Simulation summary

r2SCAN meta-GGA predicts that the Cd vacancy at the Te core of the 30° Shockley partial in CdTe [F-43m] (Burgers vector 1/6⟨112⟩, line along ⟨110⟩, glide plane (111), lowest core structure found, one defect per 18.5 Å of line) has a distance of its best site from the core's centre (charge 0) of 3.7 Å.